DFT results

1. a-InGaZnO4 obtained at a quenching rate of 270 K ps⁻¹, hydroxyl's H at interstitial H (charge -1; with two electrons trapped on metals): LAK on r²SCAN geometries (remark: such values missed their lab check, which had only other elements; a learned potential made the glass; some sites may ionize in a larger cell; some sites aren't minima in HSE06; most sites include a lasting rearrangement of the glass; most sites are probably less stable than at charge +1) size of the quadrupole coupling C_Q of ²H (mean over 32 sites) 0.246 MHz, size of the quadrupole coupling C_Q of ²H (lowest of 32 sites) 0.100 MHz, size of the quadrupole coupling C_Q of ²H (highest of 32 sites) 0.319 MHz, scatter (1σ) of the size of the quadrupole coupling C_Q of ²H (over 32 sites) 0.054 MHz, size of the quadrupole coupling C_Q of ²H (mean over the 3 sites where its O is bonded to 2 Ga and 1 Zn) 0.235 MHz, size of the quadrupole coupling C_Q of ²H (mean over the 4 sites where its O is bonded to 2 In) 0.228 MHz
2. Ge(100)-(2×1):H, one H per surface dimer atom, reaction Ge-H* + InMe3 → Ge-InMe2* + CH4 (ligand exchange on a hydrogen-ended surface), surface supercell of 1.28 nm²: rev-vdW-DF2//r²SCAN+rVV10 (remark: not checked against measurements) adsorption energy before reaction (negative if bound) -0.47 eV, reaction energy (from the separated reactants to the separated products) -1.48 eV, reaction energy (from the separated reactants to the adsorbed products, before desorption) -1.59 eV, desorption energy of the gaseous product 0.12 eV
3. NiAl (nickel monoaluminide) in Pm-3m, cubic, tensile axis ∥ [211], all other σ_ij = 0: r²SCAN transverse strain (perpendicular to the load and to [01-1], at 21.9% tensile strain) -1.0 %, transverse strain (perpendicular to the load and to [01-1], at 22.5% tensile strain) -0.9 %, transverse strain (perpendicular to the load and to [01-1], at 23.8% tensile strain) -0.7 %, transverse strain (perpendicular to the load and to [01-1], at 25% tensile strain) -0.3 %
4. Pbca HfO2 doped with Mo on 12.5% of cation sites, charge-compensated by vacancies on 6.25% of cation sites, stress-free, Hf26Mo4O64 SQS supercell, one configuration: r²SCAN (remark: not checked against measurements) calculated band gap (counting any defect levels) 1.95 eV
5. initially bare bixbyite In2O3(111), after replacing 6.8 O per nm² by 2 Br each, removal of one surface atom as InBr3(g), 1.78 nm² cell: r²SCAN+rVV10 (remark: not checked against measurements; a rebuilt layer, which a real surface needn't reach; an upper bound) removal energy (at the easiest site found, with any ligands taken from the surface) 1.12 eV
6. the reaction AlClF2* → AlClF* + F* on Al/Co-terminated CoAl(110): RPBE//rev-vdW-DF2 activation barrier from the adsorbed reactant 0.69 eV, energy of the transition state relative to the gas-phase reactant -0.47 eV
7. hydroxylated m-ZrO2(-111) surface (4.5 bridging OH/nm²), reaction O-H* + butanal → O-(butanal·H)*, surface cell area 1.33 nm², p = 10 Pa: transition-state theory on ωB97M-V//r²SCAN+rVV10 (remark: r2SCAN+rVV10 missed its lab check on sticking probabilities; includes a rearrangement of the surface) log10 of the rate constant of the reaction from the adsorbed state in s⁻¹ (250 °C) 5.3
8. V_O in a-Ga-Zn-O (Ga:Zn = 1:1), mean across samples: HISS (remark: a learned potential made the glass; not checked against measurements) long-range migration barrier from the deepest site (charge +2) 2.05 eV
9. clean Ta(110), ordered monolayer of the carboxylic acid C19H38O2 (R-COOH → RCOO* + ½ H2, R = octadecyl), 4.35 molecules per square nanometre, with 1 in the computational cell: BEEF-vdW on rev-vdW-DF2 geometries (remark: not checked against measurements) work function of the uncoated surface 5.01 eV
10. cubic yttrium oxide in Ia-3, cubic, pair made of substitutional hafnium on the yttrium site and substitutional nitrogen on the oxygen site, charge +1, C1 symmetry, atom: the defect's N, with 1 Hf, 3 Y and 2 O as neighbours: r²SCAN on-site force constant (stiffest axis, with all other atoms held) 16.4 eV/Å², on-site force constant (middle axis, with all other atoms held) 6.49 eV/Å², on-site force constant (softest axis, with all other atoms held) 6.20 eV/Å²
11. surface reaction Ir(CH3NC(CH3)NCH2)(CO)2(ads) → Ir(CO)2(ads) + CH3NC(CH3)NCH2(ads) on IrAl(110) with mixed Al/Ir termination: optB88-vdW//rev-vdW-DF2 (remark: this method puts whole depositions too far uphill) reaction energy (each species adsorbed separately) -0.78 eV
12. peroxide O-O dimer (self-trapped holes, defect charge +2) in amorphous Ga-Zn-O (1:5 Ga:Zn), on atoms within a few Å of an O site at the top of the valence band, originally bonded to Zn at 1.91 Å, Zn at 1.92 Å, Zn at 2.06 Å, Zn at 2.08 Å, Fermi level at the conduction band minimum, against the perfect film: HSE06 (relaxed in HSE06) (remark: a learned potential made the glass; not checked against measurements, and a related check on crystals missed; one site in one model) formation energy (charge +2) 4.24 eV
13. the gas-phase reaction W(vtms)(CO)5 → W(vtms)(CO)4 + CO, vtms: vinyltrimethylsilane: PBE0-D3(BJ) (remark: this method missed its lab check) bond dissociation enthalpy at 298 K 142.1 kJ/mol, reaction entropy at 298 K and 1 bar 148 J/(mol K)
14. anatase TiO2 with 1 In for Ti and 1 interstitial H in 8 formula units, lowest arrangement found, stress-free: HSE06 on r²SCAN+rVV10 geometries (remark: the same calculation in r2SCAN+rVV10 missed its lab check; these methods wrongly put other TiO2 phases below rutile) energy relative to the rutile phase -35.4 meV per formula unit
15. bare Al(111), Cl atom (bonded to Al of the surface) of the adsorbed product of the step MoOCl4 → MoOCl3* + Cl*, coverage 0.91 per nm²: r²SCAN+rVV10 (remark: the product may have lower forms) bond length Cl-Al (to the surface) 2.19 Å, height above the adsorbate-free surface's top heavy atom 2.4 Å
16. the reaction NiCp2(g) + 6 SiH2Cl2(g) → NiSi2(s) + 2 CpH(g) + 4 SiHCl3(g) + 3 H2(g): optB88-vdW//rev-vdW-DF2 (remark: this method missed its lab check, putting depositions too far uphill) electronic reaction energy -2.15 eV, reaction free energy with each gas at 1 bar (200 °C) -2.96 eV, reaction free energy with each gas at 1 bar (300 °C) -3.12 eV, reaction free energy with each gas at 1 bar (400 °C) -3.29 eV
17. nitrogen substituting for oxygen in amorphous indium zinc oxide with In:Zn = 1:1, O site, original bond lengths Zn–O 1.95 Å, In–O 2.07 Å, Zn–O 2.08 Å, In–O 2.14 Å: HSE06 (remark: a learned potential made the glass; not checked against measurements, and a related check on crystals missed; a single hole may be bound too weakly; one site in one model) transition level below conduction band (+1/0) 0.96 eV, transition level below conduction band (0/-1) 0.92 eV, transition level above valence band (+1/0) 0.99 eV, transition level above valence band (0/-1) 1.02 eV
18. amorphous Al2O3 surface with an OH density of 7.2 nm⁻², reaction O-H* + MoCl5 → O-MoCl4* + HCl, supercell area of 1.11 nm²: rev-vdW-DF2//r²SCAN+rVV10 (remark: not checked against measurements; one patch of a glass that a learned potential made; the slab has a lower form) reaction energy (from the separated reactants to the separated products, with the surface annealed) -1.41 eV
19. gas-phase dissociative ionization e⁻ + FeMe2 → FeMe⁺ + CH3 + 2 e⁻: r²SCAN-D4//ωB97X-D3(BJ) (remark: not checked against measurements) thermochemical threshold energy at 0 K 9.44 eV
20. GaAs (F-43m) with Zn on 3.12% of the Ga sites (6.9×10²⁰ cm⁻³), periodic array of neutral dopants, at the undoped r2SCAN lattice, no spin-orbit coupling: r²SCAN (remark: the same calculation in HSE06 missed its lab check) rise of the absorption edge 0.397 eV, optical effective mass of the holes 0.412 m_e, unscreened plasma energy 1.52 eV
21. non-defect In-O bond near the interface of a-In3GaZn2O8 covered by a-HfO2, 2.3 Å into the amorphous In3GaZn2O8 from interface 1, total charge 0, reaction: In-O + H2 → In-H + H-O: r²SCAN (remark: one path at one site in one model; the bonds that change differ from those named; only H's modes are counted; not checked against measurements) zero-point correction to the forward barrier (with hydrogen) -0.028 eV, zero-point correction to the forward barrier (with deuterium) -0.020 eV, zero-point correction to the reverse barrier (with hydrogen) -0.110 eV, zero-point correction to the reverse barrier (with deuterium) -0.078 eV, zero-point correction to the reaction energy (with hydrogen) 0.082 eV, zero-point correction to the reaction energy (with deuterium) 0.058 eV
22. reaction Rh(CH2CHCH2)3(g) + 9/2 N2H4(g) → Rh(s) + 6 HCN(g) + 15/2 H2(g) + 3/2 N2(g) + 3 CH4(g): ωB97M(2) with measured sublimation enthalpies (remark: the same calculation in ωB97M-V missed its lab check) reaction enthalpy at 298 K -0.70 eV
23. 4H-SiC(0001) with 1 ML of H (one atop each surface Si), butanethiol adsorbed, supercell area of 0.98 nm²: transition-state theory on ωB97M-V//r²SCAN+rVV10 (remark: not checked against measurements; on the hexagonally stacked one of this polytype's two terraces) log10 of the rate constant of molecular desorption in s⁻¹ (150 °C) 12.2, log10 of the rate constant of molecular desorption in s⁻¹ (250 °C) 13.0
24. aqueous cleavage of the B-N bond of B(NH2)(OH)-NHB(NH2)2 (a cluster model of boron nitride) by HF with H3O⁺, reactants plus 3 explicit H2O, preformed etchant complex conc. 1 M, associative mechanism: PBE0-D3(BJ)/SMD//B3LYP-D4 (remark: this method missed its lab check; no saddle was found, so a constrained structure stands in for it) Gibbs energy of the third transition state relative to the separated reactants (B-N breaks, 25 °C) -14.2 kJ/mol